First-principles data

Within r2SCAN+rVV10, a hexagonal LaCu₂ (10-11)/monoclinic La₂Si₂O₇ (001) junction is found to have a minimum interfacial distance of 2.19 Å and an interface dipole (ID) of -0.27 eV.
Within r2SCAN+rVV10, a cubic CuCl (110)/tetragonal Ga₂AsP (100) [zincblende (110)] junction is found to have an interface separation work (W_sep) of 1.14 J m⁻², a minimum distance across the interface of 2.17 Å and an interfacial dipole step Δ_dip of -0.04 eV.
Within r2SCAN+rVV10 with HSE06 band edges, a tetragonal WB (001) contact to cubic GaAs (110) (remark: this method failed a lab check: a barrier's change between two metals on one substrate) is found to have a φ_Bn of 0.69 eV and a φ_Bp of 0.61 eV.
Within r2SCAN with HSE06 band edges, largely disordered Al3Ti on amorphous HfO2 with 4.5 O/nm² between them (remark: a learned potential made the glass; doubtful) is found to have a φ_Bp of 4.395 eV.
a-Ga₀.₆Ta₀.₄O₁.₆₃N₀.₁₈ deposited on 4H-SiC was studied in r2SCAN with hybrid band edges (remark: a learned potential made the glass), where its hole tunneling barrier equals 1.883 eV.
Pm-3m LaPd3(110) on R-3m CaGa2As2(11-20) was studied in r2SCAN+rVV10 with HSE06 band edges (remark: this method failed a lab check: a barrier's change between two metals on one substrate), where its φ_Bn equals 0.87 eV and its φ_Bp equals -0.47 eV.
a film of cubic YNiBi (100) on cubic SnF₃ (100) was studied in r2SCAN+rVV10 with HSE06 band edges, where its VBO (film − the substrate) equals 3.80 eV and its CBO (film − the substrate) equals 0.05 eV.
a-Ti₀.₇Sn₀.₃O₂ deposited on 4H-SiC was studied in dielectric-dependent PBE0 (remark: a learned potential made the glass), where its computed insulator bandgap E_g equals 4.775 eV.